First-principles data

Ge2PBr, atomically thin sheet, isotropic in-plane strain of -1.2%
functional: DFT (PBEsol)
VBM depth below vacuum: 5.5 eV

KAgSiF6 [F-43m]
functional: DFT (PBE)
εs: 7